Calculated properties

strontium indium phosphide (SrIn2P2) (P63/mmc, No. 194); r²SCAN; formation energy per atom: -0.8 eV/atom
manganese iridium bromide (MnIrBr6) (R-3, No. 148); r²SCAN; formation energy per atom: -0.6 eV/atom
lithium tin chloride (LiSnCl3) (R3c, No. 161); r²SCAN; formation energy per atom: -1.5 eV/atom
Ca3Ga2O6 (P21); HSE; formation energy per atom: -2.5 eV/atom
orthorhombic LaInO3; r2SCANh; formation energy per atom: -2.8 eV/atom
Tm10In3Sb3 (P-62m); r2SCAN+rVV10; formation energy per atom: -0.8 eV/atom
yttrium fluoride (YF3) (P-3c1, No. 165); r²SCAN; formation energy per atom: -4.5 eV/atom [expt.: YF3 (orthorhombic, Pnma): formation enthalpy -410.7 kcal/mol (298 K)]
silver copper aluminum sulfide (AgCuAl2S4) (I-42m, No. 121); rev-vdW-DF2; formation energy per atom: -0.8 eV/atom
Ac2GeO5 (Pnma, No. 62); r²SCAN; formation energy per atom: -3.0 eV/atom
TlAc3O6 (Cmc21); HSE; formation energy per atom: -2.8 eV/atom
Ba2HfO4 (I4/mmm); PBE0; formation energy per atom: -3.3 eV/atom
Mg2In2SeS4 (P-3m1, No. 164); r2SCAN+rVV10; formation energy per atom: -1.1 eV/atom